Computed values

Task: estimate the r2SCAN meta-GGA result for ScFe48Sn15 in Fmm2, no. 42.
Answer: heat of formation 0.07 eV per atom

Q: What does r2SCAN+rVV10 give for Cu2GaAlO4 in P-3m1?
A: The heat of formation is -1.93 eV per atom.

Q: What does r2SCAN meta-GGA give for V2TcOs in Fm-3m, no. 225?
A: The heat of formation is -0.42 eV per atom.

Task: estimate the r2SCAN meta-GGA result for Ni6SiS2 in I-4m2, no. 119.
Answer: heat of formation -0.41 eV per atom